Calculated properties

Q: What does TM give for 8H-SiC in P63mc (+5.4% shear strain between [11-20] and [1-100])?
A: The median optical excitation energy is 7.313 eV.

Q: What does PBEsol give for SrVAsO6 in P312?
A: The mean atomic volume is 13 Å³ per atom.

Task: estimate the r²SCAN result for Ag2ZnBr2I2 in #1.
Answer: electron band mass 0.27 mₑ

Task: estimate the HISS result for Sb2InSn in #123 ((001) plane strained biaxially by -3%).
Answer: theoretical band-gap energy 0.0 eV

Q: What does HSE06 give for HgSe in P63/mmc?
A: The DOS within ~0.2 eV of EF is 0.077 states/eV per atom.

Task: estimate the PBEsol result for W4V3 in R-3m.
Answer: compression modulus 270 GPa

In experiments on RuS2 (laurite, pyrite type, Pa-3), the density is 6 g/cm³.
Q: What does r2SCAN+D3(BJ) give for ruthenium(IV) sulfide (RuS2) in #194?
A: The ρ is 5.166 g/cm3, the average nearest-neighbor distance is 2.365 Å, the a is 3.288 Å, the c is 11.34 Å and the shortest distance between ruthenium and a neighbouring atom is 2.365 Å.

Task: estimate the PBEsol result for BaHfN2 in #129.
Answer: compression modulus 115 GPa

Task: estimate the LAK result for BaTiTe3 in #156.
Answer: mean atomic volume 35 Å³ per atom

Q: What does r²SCAN give for MnFeSn in #62 (remark: doubtful)?
A: The formation enthalpy is 0.0 eV per atom.

Task: estimate the r²SCAN result for HgZn3S4 in P3m1 (+2% biaxial strain in the (0001) plane) (remark: without LO-TO splitting).
Answer: highest Γ-point phonon frequency 333 cm^-1

Q: What does r²SCAN give for Mg2NiSe4 in #74?
A: The DOS within ~0.4 eV of EF is 0.491 states/eV per atom.